Relaxed structures from a DFT study of a Ga vacancy near the interface of SiO2 on the polar faces of GaN

They can include metastable forms and reference structures, such as a clean host or a free molecule. Learned potentials proposed many of the starting structures, and made any amorphous part.

A periodic cell (Ga78H6N75O73Si33, charge +3), relaxed in r2SCAN:
265
Lattice="11.4786 0 0 -0.4415 11.4701 0 0.483 -0.349 25.1699" pbc="T T T"
N 5.618 8.041 0.391
N 8.611 7.23 0.511
N 9.446 4.194 0.645
N 6.302 4.98 0.631
N 3.288 5.868 0.705
N 0.156 6.532 0.661
N 2.009 0.549 0.845
N 7.261 1.969 0.809
N 1.105 3.549 0.795
N 10.842 9.595 0.835
N 4.163 9.984 0.775
N 7.82 10.423 0.784
N 4.707 10.962 0.757
N 10.435 1.206 0.864
N 4.194 2.799 0.893
Ga 11.166 4.782 1.34
Ga 8.103 5.477 1.255
Ga 5.093 6.413 1.296
Ga 10.332 7.772 1.321
Ga 7.22 8.59 1.274
Ga 9.082 2.466 1.408
Ga 2.857 4.11 1.393
Ga 1.838 6.92 1.43
Ga 7.059 0.223 1.492
Ga 0.624 1.821 1.499
Ga 5.969 3.289 1.464
Ga 0.948 10.355 1.501
Ga 9.545 10.929 1.511
Ga 3.596 1.182 1.603
N 8.133 5.54 3.218
N 5.071 6.34 3.241
N 7.258 8.596 3.227
N 9.026 2.477 3.345
N 2.849 4.056 3.322
N 11.215 4.78 3.291
N 1.94 7.118 3.296
N 10.321 7.832 3.269
N 1.087 10.151 3.348
N 6.828 0.188 3.352
N 3.752 0.982 3.43
N 0.664 1.744 3.404
N 5.951 3.264 3.37
N 4.168 9.388 3.375
N 9.488 10.896 3.412
Ga 8.551 7.315 3.944
Ga 5.465 8.139 3.94
Ga 7.264 1.987 4.036
Ga 1.078 3.55 4.014
Ga 9.441 4.284 3.972
Ga 6.383 5.081 3.97
Ga 3.324 5.847 3.961
Ga 0.155 6.568 3.977
Ga 2.473 8.894 3.99
Ga 10.786 9.581 4.024
Ga 7.707 10.34 4.011
Ga 4.618 11.089 4.029
Ga 1.963 0.463 4.082
Ga 10.358 1.226 4.054
Ga 4.186 2.804 4.057
N 7.245 1.973 5.948
N 1.065 3.516 5.933
N 9.432 4.284 5.909
N 6.369 5.052 5.909
N 3.299 5.827 5.887
N 0.183 6.566 5.905
N 8.564 7.32 5.896
N 5.506 8.09 5.917
N 2.392 8.878 5.938
N 10.802 9.608 5.941
N 7.7 10.368 5.939
N 1.952 0.44 5.981
N 10.353 1.214 5.979
N 4.153 2.765 5.967
N 4.617 11.163 5.968
Ga 6.826 0.183 6.613
Ga 3.728 0.957 6.602
Ga 0.646 1.734 6.631
Ga 9.007 2.497 6.588
Ga 5.938 3.279 6.6
Ga 2.819 4.064 6.581
Ga 11.201 4.778 6.568
Ga 8.115 5.553 6.62
Ga 5.06 6.327 6.605
Ga 1.966 7.089 6.551
Ga 10.319 7.831 6.584
Ga 7.249 8.585 6.617
Ga 4.181 9.354 6.596
Ga 1.075 10.12 6.641
Ga 9.47 10.876 6.605
N 6.83 0.176 8.547
N 3.703 0.95 8.528
N 8.987 2.477 8.51
N 5.915 3.267 8.529
N 2.789 4.061 8.499
N 11.185 4.762 8.495
N 1.977 7.079 8.468
N 10.312 7.832 8.516
N 9.486 10.859 8.538
N 0.659 1.716 8.578
N 8.093 5.535 8.579
N 5.053 6.309 8.554
N 7.258 8.589 8.568
N 4.186 9.348 8.559
N 1.071 10.126 8.591
Ga 10.321 1.202 9.115
Ga 4.113 2.775 9.094
Ga 0.208 6.564 9.063
Ga 4.605 11.164 9.148
Ga 7.222 1.975 9.19
Ga 1.046 3.538 9.189
Ga 9.427 4.245 9.192
Ga 3.28 5.82 9.213
Ga 8.566 7.312 9.248
Ga 2.401 8.829 9.189
Ga 7.723 10.371 9.226
Ga 1.979 0.423 9.251
Ga 6.318 5.025 9.291
Ga 5.514 8.063 9.253
Ga 10.792 9.577 9.253
N 0.257 6.554 10.931
N 10.324 1.196 11.02
N 4.038 2.797 10.966
N 7.175 1.968 11.13
N 9.406 4.202 11.128
N 3.283 5.812 11.12
N 2.43 8.833 11.131
N 4.575 11.188 11.095
N 0.983 3.526 11.186
N 8.555 7.283 11.222
N 10.822 9.503 11.236
N 7.769 10.386 11.157
N 1.986 0.43 11.326
N 6.252 4.99 11.299
N 5.524 8.076 11.269
Ga 0.575 1.697 11.548
Ga 4.186 9.391 11.539
Ga 11.144 4.879 11.675
Ga 10.387 7.635 11.72
Ga 6.829 0.17 11.767
Ga 3.812 1.077 11.767
Ga 8.967 2.413 11.778
Ga 5.769 3.143 11.754
Ga 2.796 4.058 11.815
Ga 8.061 5.463 11.819
Ga 1.947 7.032 11.835
Ga 9.554 10.883 11.785
Ga 7.305 8.633 11.937
Ga 1.103 10.039 11.936
Ga 4.941 6.307 12.034
O 4.895 1.99 13.2
O 10.66 5.986 13.161
H 2.792 3.973 13.335
H 1.754 6.864 13.335
O 10.659 -0.07 13.419
O 6.029 11.084 13.427
O 8.81 1.828 13.485
O 8.184 5.263 13.601
O 7.434 8.88 13.742
O 1.329 9.548 13.651
O 4.685 6.423 13.856
Si 9.598 5.503 14.319
Si 9.631 0.752 14.382
Si 6.912 10.233 14.477
Si 4.894 2.321 14.815
O 5.994 3.523 14.944
O 3.359 10.551 14.921
Si 2.208 9.389 14.974
O 8.163 11.131 15.036
O 10.055 4.145 15.054
Si 3.824 6.591 15.222
O 2.976 7.976 15.165
O 3.417 2.773 15.29
O 2.757 5.35 15.392
O 9.568 6.724 15.389
O 10.47 1.552 15.518
O 5.346 1.061 15.708
O 5.859 10.025 15.715
O 0.893 3.371 15.759
Si 4.556 10.962 15.935
Si 10.799 3.063 15.997
Si 2.422 3.869 15.956
O 7.326 5.639 16.125
Si 6.705 4.131 16.267
O 1.281 9.644 16.268
Si 8.428 6.784 16.517
O 4.71 6.63 16.632
O 7.981 8.343 16.717
O 7.786 3.061 16.825
O 10.196 9.86 16.853
O 5.547 4.273 17.398
Si 0.209 9.545 17.429
O 2.631 3.876 17.545
Si 8.753 9.53 17.5
O 4.013 10.782 17.459
O 10.253 3.162 17.553
O 7.781 10.792 17.815
Si 5.172 5.761 17.941
O 9.014 6.349 17.969
Si 8.736 3.006 18.143
O 0.222 8.05 18.09
O 0.597 10.667 18.564
O 6.499 6.244 18.811
Si 4.607 -0.12 18.947
Si 2.601 4.724 18.897
O 8.488 1.621 18.99
O 3.949 5.628 18.999
O 1.308 5.705 18.972
O 9.139 9.082 19.032
Si 7.731 0.204 19.067
Si 8.043 5.792 19.14
O 6.153 0.305 19.181
O 3.711 1.198 19.216
O 8.281 4.184 19.175
Si 0.82 7.199 19.322
O 2.123 8.018 19.84
O 2.557 3.585 20.045
O 3.774 10.149 20.001
Si 0.869 -0.263 20.076
O 1.389 1.243 20.349
Si 2.827 2.023 20.303
Si 9.178 9.942 20.384
O 11.173 7.072 20.509
O 7.705 10.768 20.514
O 10.331 11.065 20.488
O 8.548 6.422 20.555
Si 2.596 9.283 20.693
O 1.322 10.238 21.041
Si 9.761 7.227 21.249
O 9.347 8.794 21.487
O 3.668 2.023 21.7
O 5.792 0.469 21.98
O 3.082 8.708 22.148
Ga 6.361 10.498 22.25
Si 4.873 1.587 22.663
O 9.875 6.69 22.826
O 5.882 8.812 22.865
O 0.782 7.768 23.312
O 5.664 2.872 23.361
O 8.533 4.224 23.469
O 11.243 4.464 23.532
O 2.385 5.345 23.466
O 4.93 6.322 23.485
O 7.303 6.438 23.502
Si 2.172 8.535 23.458
O 1.379 0.968 23.633
O 9.988 2.114 23.604
O 7.457 11.075 23.57
Ga 0.669 5.989 23.8
Si 6.044 7.521 23.815
O 8.393 8.595 23.85
O 10.072 10.578 23.826
O 4.056 0.768 23.896
Ga 6.794 4.272 23.881
Si 8.776 7.038 23.95
Si 9.941 3.664 23.991
Ga 11.1 0.808 24.06
O 2.028 10.004 24.139
Si 2.597 0.156 24.238
Si 3.527 6.106 24.235
Si 8.582 10.145 24.199
O 3.006 7.665 24.637
H 1.576 3.165 24.94
H 7.766 1.556 24.955
H 4.723 2.41 25.043
H 11.288 9.353 24.985

A periodic cell (Ga78H6N75O73Si33, charge +1, net moment 2 μB), relaxed in r2SCAN:
265
Lattice="11.4786 0 0 -0.4415 11.4701 0 0.483 -0.349 25.1699" pbc="T T T"
N 8.597 7.174 0.509
N 5.595 7.867 0.479
N 9.407 4.138 0.675
N 6.268 4.891 0.693
N 0.139 6.499 0.684
N 1.05 3.487 0.828
N 3.226 5.788 0.794
N 7.739 10.339 0.823
N 4.597 11.242 0.827
N 1.945 0.487 0.878
N 10.377 1.147 0.902
N 7.233 1.895 0.868
N 10.784 9.548 0.851
N 4.133 2.738 0.969
Ga 11.122 4.729 1.347
Ga 8.057 5.425 1.26
Ga 10.287 7.726 1.328
Ga 7.143 8.528 1.303
Ga 9.016 2.397 1.432
Ga 2.81 4.004 1.45
Ga 5.056 6.299 1.374
Ga 6.83 0.094 1.46
Ga 3.701 0.957 1.532
Ga 0.588 1.746 1.517
Ga 5.922 3.192 1.489
Ga 1.8 6.824 1.512
Ga 0.892 10.305 1.518
Ga 9.447 10.87 1.517
N 8.086 5.494 3.239
N 11.169 4.737 3.308
N 5.019 6.27 3.312
N 10.275 7.78 3.287
N 7.207 8.537 3.264
N 6.783 0.135 3.383
N 3.695 0.928 3.438
N 0.609 1.693 3.43
N 8.981 2.432 3.377
N 5.9 3.204 3.41
N 2.791 4.002 3.377
N 1.89 7.057 3.364
N 4.115 9.329 3.425
N 1.033 10.095 3.37
N 9.436 10.841 3.43
Ga 7.213 1.914 4.034
Ga 1.024 3.495 4.026
Ga 9.394 4.236 3.972
Ga 6.339 5.01 3.989
Ga 3.276 5.779 4.005
Ga 0.1 6.517 4.002
Ga 8.502 7.267 3.952
Ga 5.411 8.088 3.954
Ga 2.424 8.851 4.009
Ga 10.737 9.536 4.026
Ga 7.644 10.303 4.007
Ga 4.565 11.048 4.013
Ga 1.936 0.422 4.071
Ga 10.308 1.172 4.052
Ga 4.126 2.72 4.055
N 9.391 4.246 5.92
N 6.325 5.005 5.935
N 3.251 5.774 5.933
N 0.134 6.519 5.936
N 8.522 7.278 5.913
N 5.46 8.04 5.95
N 1.906 0.394 5.988
N 10.304 1.168 5.989
N 7.195 1.928 5.963
N 4.099 2.717 5.989
N 1.014 3.472 5.95
N 2.34 8.834 5.97
N 10.756 9.562 5.952
N 7.652 10.323 5.954
N 4.568 11.119 5.989
Ga 6.774 0.138 6.609
Ga 3.679 0.909 6.608
Ga 0.603 1.687 6.62
Ga 8.956 2.458 6.569
Ga 5.884 3.228 6.596
Ga 2.766 4.008 6.602
Ga 11.157 4.726 6.581
Ga 8.071 5.511 6.617
Ga 5.015 6.279 6.617
Ga 1.922 7.045 6.56
Ga 10.274 7.792 6.59
Ga 7.203 8.545 6.614
Ga 4.135 9.317 6.591
Ga 1.026 10.085 6.646
Ga 9.421 10.828 6.592
N 8.938 2.457 8.493
N 5.862 3.232 8.536
N 2.727 4.015 8.533
N 11.152 4.714 8.515
N 1.941 7.04 8.479
N 10.275 7.797 8.531
N 9.448 10.817 8.532
N 6.786 0.142 8.56
N 3.654 0.91 8.55
N 0.616 1.676 8.565
N 8.048 5.508 8.58
N 5.005 6.269 8.574
N 7.218 8.557 8.575
N 4.144 9.315 8.575
N 1.025 10.097 8.608
Ga 10.279 1.177 9.063
Ga 4.063 2.735 9.1
Ga 0.172 6.521 9.05
Ga 7.18 1.949 9.168
Ga 0.988 3.464 9.238
Ga 9.383 4.221 9.175
Ga 3.231 5.774 9.223
Ga 8.525 7.281 9.241
Ga 5.473 8.03 9.241
Ga 2.356 8.796 9.178
Ga 7.688 10.342 9.21
Ga 4.56 11.131 9.153
Ga 1.92 0.404 9.275
Ga 6.279 4.988 9.282
Ga 10.755 9.544 9.254
N 10.242 1.187 10.938
N 0.234 6.523 10.913
N 3.994 2.768 10.978
N 7.137 1.959 11.112
N 9.365 4.207 11.112
N 3.238 5.769 11.141
N 2.389 8.797 11.124
N 4.544 11.156 11.131
N 8.521 7.266 11.212
N 7.751 10.368 11.153
N 1.937 0.411 11.326
N 0.909 3.434 11.256
N 6.224 4.963 11.293
N 5.495 8.052 11.261
N 10.794 9.487 11.279
Ga 4.143 9.348 11.516
Ga 6.807 0.162 11.73
Ga 0.442 1.576 11.749
Ga 8.928 2.417 11.711
Ga 5.73 3.124 11.75
Ga 11.114 4.847 11.656
Ga 10.358 7.597 11.717
Ga 9.544 10.907 11.725
Ga 3.761 1.051 11.767
Ga 2.731 4.005 11.833
Ga 8.025 5.452 11.812
Ga 1.908 7.002 11.83
Ga 7.281 8.615 11.916
Ga 1.101 10.031 11.931
Ga 4.918 6.277 12.006
O 10.631 6.05 13.105
O 10.949 0.315 13.233
O 4.903 2.035 13.212
H 1.704 6.919 13.338
H 2.751 3.95 13.355
O 8.92 1.974 13.47
O 6.187 11.271 13.461
O 8.177 5.315 13.602
O 7.423 8.916 13.711
O 1.439 9.71 13.669
O 4.767 6.421 13.83
Si 9.806 0.913 14.295
Si 9.602 5.577 14.287
Si 7.064 10.33 14.424
Si 4.962 2.416 14.811
O 8.473 11.11 14.788
O 6.043 3.641 14.896
O 3.543 10.626 14.901
O 10.132 4.232 14.984
O 3.102 8.064 15.04
Si 2.359 9.497 14.954
Si 3.908 6.667 15.178
O 3.497 2.869 15.319
O 9.62 6.807 15.34
O 2.819 5.454 15.369
O 10.562 1.663 15.512
O 5.452 1.186 15.722
O 0.972 3.481 15.704
O 6.074 10.202 15.719
Si 2.493 3.977 15.939
Si 4.721 11.072 15.932
Si 10.883 3.191 15.961
O 7.356 5.811 16.08
Si 6.764 4.286 16.2
O 1.483 9.701 16.285
Si 8.495 6.921 16.482
O 4.775 6.756 16.59
O 7.889 3.256 16.731
O 8.12 8.492 16.675
O 10.389 9.916 16.771
O 5.613 4.403 17.343
Si 0.373 9.597 17.417
O 4.163 10.852 17.436
O 10.342 3.349 17.5
O 2.661 4.006 17.528
Si 8.941 9.658 17.457
O 8.005 10.959 17.671
Si 5.245 5.89 17.9
O 9.079 6.468 17.924
Si 8.814 3.176 18.069
O 0.364 8.095 18.06
O 0.747 10.713 18.551
O 6.565 6.383 18.759
Si 4.803 -0.075 18.939
O 8.592 1.786 18.853
Si 2.691 4.831 18.894
Si 7.935 0.318 18.978
O 1.389 5.785 19.046
O 4.021 5.763 18.95
O 9.353 9.217 18.976
O 6.341 0.378 19.095
O 8.336 4.325 19.119
Si 8.106 5.932 19.106
O 3.89 1.237 19.221
Si 0.893 7.288 19.357
O 2.183 8.119 19.879
O 3.958 10.15 19.932
O 2.745 3.67 20.005
Si 1.05 -0.166 20.052
O 1.508 1.373 20.215
Si 2.97 2.096 20.254
Si 9.331 10.083 20.348
O 8.008 11.01 20.323
O 8.595 6.553 20.517
O 11.207 7.175 20.497
O 10.565 11.11 20.537
Si 2.759 9.378 20.687
O 1.575 10.431 21.027
Si 9.796 7.349 21.252
O 9.407 8.913 21.454
O 3.719 2.099 21.682
O 5.572 0.281 22.181
O 3.187 8.79 22.151
Si 4.793 1.569 22.743
O 9.872 6.752 22.807
O 5.744 8.514 22.952
O 0.896 7.681 23.229
Ga 5.666 10.327 23.155
O 5.652 2.808 23.414
Si 2.263 8.487 23.438
O 8.467 4.148 23.506
O 2.366 5.203 23.54
O 7.312 6.329 23.528
O 1.253 0.841 23.638
O 9.972 2.093 23.605
O 11.159 4.484 23.559
O 4.989 5.98 23.632
O 7.291 10.996 23.659
Ga 0.681 5.947 23.823
O 8.3 8.537 23.835
O 9.931 10.534 23.849
O 3.844 0.903 23.945
Ga 6.719 4.259 23.928
Si 8.755 7.006 23.949
Si 6.005 7.306 23.949
Si 9.887 3.63 24.02
Ga 10.992 0.739 24.101
O 2.006 9.933 24.142
Si 8.449 10.082 24.227
Si 2.493 0.097 24.279
Si 3.517 5.96 24.303
O 3.107 7.57 24.553
H 7.705 1.495 25.014
H 1.548 3.103 24.974
H 11.232 9.313 25.002
N 4.832 10.203 24.964
H 4.663 2.365 25.121

A periodic cell (Ga78H6N75O73Si33, charge +2, net moment 1 μB), relaxed in r2SCAN:
265
Lattice="11.4786 0 0 -0.4415 11.4701 0 0.483 -0.349 25.1699" pbc="T T T"
N 8.607 7.203 0.493
N 5.617 7.898 0.471
N 9.4 4.143 0.653
N 6.274 4.912 0.666
N 0.145 6.505 0.669
N 7.195 1.878 0.84
N 1.054 3.504 0.814
N 3.24 5.81 0.77
N 10.841 9.571 0.842
N 7.772 10.35 0.82
N 1.953 0.527 0.859
N 10.383 1.163 0.872
N 4.143 2.765 0.927
N 4.466 11.054 0.996
N 3.897 10.014 1.064
Ga 8.069 5.444 1.25
Ga 11.12 4.739 1.339
Ga 10.314 7.751 1.318
Ga 7.183 8.526 1.307
Ga 9.01 2.399 1.41
Ga 2.808 4.035 1.434
Ga 5.061 6.321 1.364
Ga 6.865 0.089 1.458
Ga 0.585 1.761 1.507
Ga 5.927 3.22 1.483
Ga 1.805 6.841 1.498
Ga 1.014 10.28 1.485
Ga 9.505 10.882 1.51
Ga 3.642 1.059 1.563
N 8.093 5.507 3.222
N 11.173 4.747 3.294
N 5.028 6.286 3.297
N 1.902 7.073 3.349
N 10.288 7.796 3.272
N 7.221 8.548 3.256
N 6.777 0.138 3.364
N 3.697 0.951 3.446
N 0.614 1.706 3.416
N 8.979 2.438 3.352
N 5.903 3.219 3.394
N 2.799 4.016 3.358
N 1.055 10.111 3.358
N 9.448 10.854 3.416
N 4.133 9.348 3.451
Ga 10.312 1.185 4.048
Ga 7.216 1.927 4.027
Ga 1.029 3.507 4.02
Ga 9.399 4.244 3.963
Ga 6.349 5.026 3.986
Ga 3.284 5.794 4
Ga 0.108 6.528 3.995
Ga 8.52 7.277 3.95
Ga 5.431 8.093 3.965
Ga 2.426 8.863 4.017
Ga 10.758 9.552 4.015
Ga 7.66 10.311 4.005
Ga 1.929 0.431 4.076
Ga 4.131 2.747 4.067
Ga 4.569 11.074 4.053
N 7.198 1.935 5.949
N 1.021 3.482 5.94
N 9.395 4.254 5.906
N 6.332 5.014 5.925
N 3.258 5.784 5.923
N 0.142 6.528 5.924
N 8.531 7.288 5.905
N 5.468 8.05 5.946
N 10.766 9.573 5.94
N 7.658 10.335 5.944
N 1.911 0.405 5.986
N 10.309 1.179 5.978
N 4.105 2.731 5.989
N 2.349 8.844 5.967
N 4.573 11.132 5.999
Ga 6.785 0.149 6.616
Ga 3.679 0.924 6.618
Ga 0.607 1.699 6.622
Ga 8.96 2.468 6.568
Ga 5.892 3.239 6.599
Ga 2.769 4.021 6.605
Ga 11.162 4.736 6.577
Ga 8.078 5.52 6.616
Ga 5.021 6.287 6.619
Ga 1.928 7.053 6.561
Ga 10.283 7.803 6.587
Ga 7.214 8.554 6.617
Ga 4.142 9.323 6.603
Ga 1.032 10.094 6.649
Ga 9.431 10.838 6.59
N 8.94 2.463 8.487
N 5.867 3.239 8.533
N 2.731 4.023 8.53
N 11.155 4.721 8.508
N 1.945 7.047 8.476
N 10.28 7.804 8.524
N 9.452 10.824 8.526
N 6.791 0.149 8.559
N 3.657 0.918 8.552
N 0.619 1.684 8.562
N 8.053 5.514 8.574
N 5.01 6.276 8.571
N 7.223 8.564 8.572
N 4.149 9.322 8.575
N 1.03 10.104 8.605
Ga 10.282 1.184 9.065
Ga 4.067 2.744 9.104
Ga 0.176 6.527 9.052
Ga 7.185 1.956 9.173
Ga 0.991 3.472 9.239
Ga 9.388 4.226 9.175
Ga 3.235 5.781 9.226
Ga 8.53 7.287 9.242
Ga 5.479 8.036 9.246
Ga 2.36 8.802 9.182
Ga 7.694 10.348 9.214
Ga 4.564 11.138 9.159
Ga 1.923 0.41 9.279
Ga 6.284 4.995 9.285
Ga 10.759 9.55 9.255
N 10.245 1.191 10.938
N 0.235 6.526 10.915
N 3.996 2.773 10.979
N 7.138 1.962 11.114
N 9.368 4.209 11.109
N 3.241 5.773 11.139
N 2.393 8.801 11.123
N 4.546 11.161 11.13
N 8.524 7.269 11.21
N 7.753 10.372 11.155
N 1.939 0.414 11.328
N 0.913 3.439 11.253
N 6.226 4.967 11.292
N 5.497 8.055 11.262
N 10.795 9.49 11.274
Ga 4.146 9.353 11.522
Ga 6.808 0.165 11.736
Ga 0.445 1.581 11.747
Ga 8.93 2.42 11.716
Ga 11.116 4.85 11.659
Ga 10.36 7.6 11.72
Ga 9.546 10.909 11.728
Ga 3.764 1.056 11.772
Ga 5.732 3.128 11.753
Ga 2.733 4.011 11.835
Ga 8.027 5.454 11.812
Ga 1.911 7.006 11.832
Ga 7.283 8.617 11.918
Ga 1.101 10.032 11.93
Ga 4.919 6.279 12.011
O 10.633 6.04 13.111
O 10.937 0.303 13.237
O 4.898 2.028 13.211
H 1.709 6.912 13.339
H 2.752 3.957 13.357
O 8.911 1.966 13.471
O 6.172 11.258 13.462
O 8.177 5.307 13.601
O 7.42 8.911 13.713
O 1.429 9.686 13.664
O 4.756 6.412 13.835
Si 9.796 0.904 14.299
Si 9.599 5.567 14.291
Si 7.053 10.323 14.427
Si 4.95 2.401 14.813
O 8.457 11.108 14.8
O 6.037 3.62 14.906
O 3.531 10.606 14.898
O 10.117 4.224 15.004
Si 2.347 9.478 14.951
O 3.088 8.046 15.059
Si 3.901 6.652 15.188
O 3.483 2.853 15.316
O 9.61 6.799 15.343
O 2.816 5.438 15.392
O 10.554 1.652 15.515
O 5.434 1.169 15.725
O 0.96 3.473 15.722
O 6.062 10.19 15.724
Si 4.706 11.056 15.928
Si 10.871 3.178 15.972
Si 2.485 3.958 15.951
O 7.358 5.774 16.092
Si 6.757 4.253 16.215
O 1.463 9.696 16.277
Si 8.485 6.897 16.485
O 4.776 6.739 16.598
O 8.094 8.465 16.682
O 7.87 3.213 16.756
O 10.362 9.9 16.761
O 5.605 4.38 17.357
Si 0.348 9.582 17.398
Si 8.918 9.635 17.448
O 4.14 10.84 17.436
O 10.33 3.318 17.515
O 2.663 3.968 17.543
O 7.986 10.938 17.688
Si 5.239 5.87 17.905
O 9.072 6.449 17.93
O 0.338 8.078 18.04
Si 8.805 3.145 18.087
O 0.714 10.698 18.538
O 6.557 6.362 18.772
Si 4.778 -0.08 18.931
O 8.585 1.756 18.891
Si 2.686 4.81 18.897
Si 7.91 0.297 18.986
O 4.013 5.744 18.958
O 1.381 5.765 19.036
O 9.332 9.198 18.971
O 6.318 0.362 19.101
O 8.33 4.301 19.133
Si 8.1 5.906 19.108
O 3.872 1.23 19.238
Si 0.882 7.27 19.328
O 2.174 8.112 19.835
Si 1.013 -0.175 20.033
O 2.737 3.66 20.029
O 3.949 10.151 19.951
O 1.48 1.36 20.213
Si 2.94 2.083 20.263
Si 9.312 10.061 20.336
O 7.944 10.949 20.35
O 8.591 6.534 20.52
O 11.21 7.169 20.487
O 10.52 11.118 20.515
Si 2.723 9.366 20.659
O 1.532 10.409 21.008
Si 9.798 7.335 21.235
O 9.395 8.899 21.448
O 3.669 2.052 21.714
O 5.659 0.357 22.026
O 3.162 8.775 22.119
Si 4.816 1.562 22.709
Ga 5.939 10.359 22.677
O 9.878 6.763 22.802
O 5.688 8.626 23.017
O 0.879 7.702 23.238
O 5.657 2.803 23.39
Si 2.257 8.49 23.42
O 8.471 4.164 23.476
O 11.166 4.492 23.544
O 2.375 5.22 23.519
O 7.312 6.381 23.499
O 1.314 0.854 23.614
O 9.985 2.102 23.585
O 4.99 6.048 23.599
O 7.258 10.999 23.703
Ga 0.684 5.956 23.812
O 8.29 8.57 23.809
O 9.925 10.577 23.812
O 3.979 0.755 23.916
Ga 6.732 4.261 23.909
Si 8.763 7.036 23.934
Si 6.014 7.349 23.947
Si 9.893 3.641 23.998
Ga 11.04 0.766 24.075
O 2.055 9.933 24.154
Si 8.47 10.101 24.239
Si 2.541 0.096 24.267
Si 3.521 5.983 24.28
O 3.109 7.585 24.534
H 7.679 1.497 24.986
H 1.548 3.124 24.959
H 11.293 9.316 24.993
H 4.68 2.392 25.079
